Simulation summary

r2SCAN+U gives PbFe₃(PO₄)(SO₄)(OH)₆ (R3m) a root-mean-square displacement of Pb along one axis at 0 K of 0.045 Å, a root-mean-square displacement of Fe along one axis at 0 K of 0.041 Å, a root-mean-square displacement of H along one axis at 0 K of 0.128 Å, a root-mean-square displacement of P along one axis at 0 K of 0.042 Å, a root-mean-square displacement of S along one axis at 0 K of 0.041 Å and a root-mean-square displacement of O along one axis at 0 K of 0.060 Å. r2SCAN+rVV10 and r2SCAN gives Ag₂Al₂TeSe₃ (C2) a frequency of the strongest IR mode of 313 cm-1, a band strength A of the most intense IR absorption of 471 km/mol, a total integrated IR intensity of 1997 km/mol and a maximum polar LO phonon wavenumber of 382 cm-1.